Zr5GaCdIn (space group Ima2, no. 46) / PET-OMat-S (machine-learned potential) / GH: 24.71 GPa / VRH-averaged elastic modulus E: 68.30 GPa / highest zone-center phonon frequency of the computed cell: 209.8 cm-1 / E_mix (ref. Zr5GaCd2 and Zr5GaIn2, both I4/mcm): -0.948 meV/atom / Poisson's ratio (Voigt–Reuss–Hill average): 0.382 / longitudinal sound speed in the polycrystalline material: 4.246 km s⁻¹
AgGa2AsS2 (space group F222, no. 22) / PET-OMat-S (machine-learned potential) / GH: 25.98 GPa / VRH-averaged elastic modulus E: 67.96 GPa / Poisson's ratio (Voigt–Reuss–Hill average): 0.308 / longitudinal sound speed in the polycrystalline material: 4.474 km s⁻¹ / shear sound speed (polycrystalline): 2.356 km s⁻¹ / θD from elastic constants: 276.4 K
Mn2Pt6Ni (space group Fmmm) / MACE-MPA-0 (machine-learned potential) (remark: not the ground state) / GH: 75.62 GPa / VRH-averaged elastic modulus E: 203.1 GPa / Poisson's ratio (Voigt–Reuss–Hill average): 0.343 / longitudinal sound speed in the polycrystalline material: 4.355 km s⁻¹ / shear sound speed (polycrystalline): 2.130 km s⁻¹ / θD from elastic constants: 290.0 K
Mg2Zn3S4Se (space group Imm2, no. 44) / MACE-MPA-0+D3(BJ) (machine-learned potential) / GH: 22.73 GPa / VRH-averaged elastic modulus E: 61.29 GPa / Poisson's ratio (Voigt–Reuss–Hill average): 0.348 / longitudinal sound speed in the polycrystalline material: 5.262 km s⁻¹ / shear sound speed (polycrystalline): 2.540 km s⁻¹ / θD from elastic constants: 306.6 K